Crystal & Symmetry & Functional & Bulk modulus B [GPa] & experimental value \\
\hline
Ti6W3Hg & R3m & r2SCAN+rVV10 & 169 & - \\
monoclinic SrAgHfTaO$_6$ & P2$_1$ & r2SCAN & 170 & - \\
monoclinic Sc$_2$GeO$_5$ & C2/c & r2SCAN & 154 & - \\
BaMo3S3 & P63/m & r2SCAN & 67 & - \\
cubic NaSrVSiO$_6$ & F$\bar{4}$3m & r2SCAN & 215 & - \\
trigonal Sc$_4$In$_2$O$_9$ & P$\bar{3}$c1 & r2SCAN & 185 & - \\
tetragonal Nb$_4$VO$_5$ & P4mm & r2SCAN+U & 227 & - \\
hexagonal HfZn$_2$ & P6$_3$/mmc & PBEsol & 125 & - \\
Be2SiO4 & Pnma & r2SCAN & 136 & Be2SiO4 (phenacite, R-3): bulk modulus 212.8 GPa (single crystal, 298 K, adiabatic) \\
BiFe2SbO6 & R3 & r2SCAN+U & 71 & - \\
rhombohedral Sc$_3$InS$_6$ & R3 & r2SCAN & 86 & - \\
trigonal Ga$_7$N$_6$ & P3m1 & r2SCAN & 171 & - \\
wurtzite GaAs & P63mc & r2SCAN+rVV10 & 75 & GaAs (phase not stated): bulk modulus 75.5 GPa (298 K, cubic, from single-crystal elastic constants) \\
Al4As2S3 & Cmc21 & r2SCAN+rVV10 & 46 & - \\
tetragonal lead metatantalate (PbTa$_2$O$_6$) & P4/mmm & r2SCAN & 219 & - \\
tetragonal Ta$_4$MoReN$_4$ & P4/mmm & r2SCAN & 344 & - \\